Computed values

DFT-PBE run on orthorhombic CdZnSn2Sb4 (Fmm2) finished: density = 5.453 g cm⁻³, average nearest-neighbor distance = 2.742 Å
DFT (r2SCAN) run on SnSi3 (P-4m2), +3% biaxial strain in the (001) plane, other dimensions held finished: strain energy E_s = 22.22 meV atom⁻¹, ⟨σ_∥⟩ (tension positive) = 4.798 GPa
vdW-DF-C09 run on tetragonal ReRh (P4/mmm) finished: electronic density of states near the Fermi level (within about 0.2 eV) = 0.923 states/eV per atom, avg. Fermi velocity v_F = 5.255 10⁵ m/s
DFT (LDA) run on CoNi3Ge2Si2 (Pm), +1.6% biaxial strain in the (010) plane finished: electronic density of states near the Fermi level (within about 0.2 eV) = 0.326 states/eV per atom
DFT-PBE run on cubic HfPtSi (F-43m) finished: elastic constant C44 = 80.79 GPa, Poisson's ratio from the Hill-averaged bulk and shear moduli = 0.322, longitudinal wave speed c_L in a polycrystal = 4.614 km s⁻¹, transverse acoustic velocity v_T in polycrystalline form = 2.364 km s⁻¹, Θ_D (elastic) = 296.1 K
DFT-PBE run on zincblende AlAs, 4 GPa finished: a = 5.636 Å, density = 3.781 g cm⁻³, average nearest-neighbor distance = 2.440 Å; vs measured: AlAs (zincblende, F-43m) at ambient pressure: a = 5.661 Å (298 K), density = 3.76 g/cm³
DFT-PBEsol run on hexagonal TiSe (P63/mmc) finished: density = 6.374 g cm⁻³, average nearest-neighbor distance = 2.573 Å, a = 3.360 Å, lattice constant c = 6.759 Å, average Se-site bond length (6 nearest neighbors) = 2.573 Å; vs measured: a = 3.572, c = 6.205 Å (NiAs type, 298 K)
DFT-PBE run on trigonal InBSb2 (P3m1) (remark: doubtful: it includes the strain energy of another functional's geometry) finished: heat of formation = 0.4 eV atom⁻¹